Calculated properties

SnGaSb (space group P-3m1, No. 164)
functional: DFT-LDA
softest optical mode frequency at q = 0 (negative if unstable): 32.96 cm⁻¹

In3Ni2Sr (space group P6/mmm, No. 191)
functional: PET-OMat-S (machine-learned potential)
softest optical mode frequency at q = 0 (negative if unstable): 50.99 cm⁻¹